Simulation summary

wurtzite AlN (P63mc), interstitial Li, charge +1, no free-carrier scattering, averaged over directions
functional: HSE06 (partly with r2SCAN force constants) + T-matrix and Boltzmann transport
remark: the same calculation in r2SCAN missed its lab check on dopants that give free carriers; the defect's scattering is probably a little low
phonon thermal conductivity at 300 K and a defect density of 1 × 10¹⁷ cm⁻³: 340 W/(m·K)
300 K lattice thermal conductivity at a defect density of 1E18 cm-3: 338 W/(m·K)
lattice thermal conductivity (LTC) with 1 × 10^19 defects/cm^3 at T = 300 K: 322 W/(m·K)
κ<sub>L</sub> at 300 K with 1 × 10²⁰ defects/cm³: 241 W/(m·K)
κ<sub>L</sub> at 300 K with 1 × 10²¹ defects/cm³: 121 W/(m·K)

Rh (Fm-3m, cubic), (111) intrinsic stacking fault, 2% biaxial tensile strain in the plane
functional: r²SCAN
remark: rough
expansion normal to the fault plane: -0.02 Å